Computed values

When a (1 1 0)-oriented surface of LaO6OsRb2 (Fm-3m) (12.1 Å film) is calculated with optB88-vdW, the work function is 3.7 eV.
We ran LDA on a (11-20)-cut slab of Cu4P2Sc (about 8 Å thick (on the ordered crystal's own axes), with Co for the outermost Cu) and found that its work function is 4.4 eV.
When a (1 0 1)-oriented surface of GeSc2 (P4/nmm) (10.6 Å film) is calculated with PBEsol, the work function is 2.7 eV.
We ran r2SCAN on a (10-10)-oriented surface of AlInPt4Y2 (P-3m1) (3.8 Å film) and found that its work function is 3.6 eV.
When the (110) surface of PtSi2 (Pnnm) (12.3 Å film) is calculated with HSE12+SOC, the work function is 4.7 eV.
When a (110) film of CoGaGe (about 10 Å thick (on the ordered crystal's own axes)) is calculated with AM05, the work function is 4.4 eV.
When a (1 1 0)-oriented surface of Mo3Ta4W4 (C2/m) (8.9 Å film) is calculated with MGGAC, the work function is 4.7 eV.
When the (100) surface of La3Ni2N3P2 (I4/mmm) (3.8 Å film) is calculated with HSE06, the work function is 2.5 eV.